Simulation summary

PET-OMAD-S (machine-learned potential) predicts that ordered Ba<sub>0.5</sub>Sr<sub>0.5</sub>CuSi (No. 164) has an E<sub>form</sub> of -0.3 eV per atom. HSE06 predicts that Ca6MoWO12 (R-3) has an E<sub>form</sub> of -2.8 eV per atom. LDA predicts that BaH4O2Br2 (C2/c) (remark: doubtful: it includes the strain energy of another functional's geometry) has an E<sub>form</sub> of -1.7 eV per atom. When it is measured, the formation enthalpy is -1365 kJ/mol (monoclinic, 298 K). r2SCAN+rVV10 predicts that a sheet of CoO8Cl2 (R-3) (1 layer) has an E<sub>form</sub> of -0.2 eV per atom. GAM gives RuPdAs (No. 216) (remark: doubtful: it includes the strain energy of another functional's geometry) an E<sub>form</sub> of 0.0 eV per atom. LDA gives Mg<sub>2</sub>CdS<sub>2</sub>Se (No. 36) (remark: doubtful: it includes the strain energy of another functional's geometry) an E<sub>form</sub> of -1.2 eV per atom. PBEsol predicts that Rb<sub>2</sub>WF<sub>4</sub>Cl<sub>2</sub> (No. 12) has an E<sub>form</sub> of -2.2 eV per atom. PBEsol gives CaZn<sub>3</sub>Ga (No. 107) an E<sub>form</sub> of -0.3 eV per atom.